According to PET-OMat-S (machine-learned potential), SrVAsO6 (P312) has a lowest ω_opt(Γ) (< 0 if imaginary) of 85.25 cm⁻¹.

At the vdW-DF-cx level, AlAsHNa (P63mc) shows a V/N of 19 Å³/atom.

At the PET-OMat-S (machine-learned potential) level, MoN4Zn3 (I-42m) shows a G_H of 61.74 GPa, a VRH Young's modulus of 160.8 GPa, an elastic stiffness constant C11 of 191.7 GPa, an elastic stiffness constant C12 of 106.3 GPa, an elastic stiffness constant C13 of 109.6 GPa and an elastic stiffness constant C33 of 187.3 GPa.

At the HSEsol level, Al4O8Ti (C2/m) shows a B_0 of 195 GPa.

At the MACE-MPA-0 (machine-learned potential) level, Pb3SeTe3Zn (Cm) shows a ΔE_f of -0.4 eV per atom.

At the GGA-PBEsol level, niobium disilicide (Cmcm) shows a lowest ω_opt(Γ) (< 0 if imaginary) of 111.7 cm⁻¹.

According to BLYP, GeMg2PbSb4 (I-4) has a calculated VBM–CBM gap of 0.0 eV.

According to PET-OMat-S (machine-learned potential), La2Ag3Cu (Cm) has a lowest ω_opt(Γ) (< 0 if imaginary) of 45.54 cm⁻¹.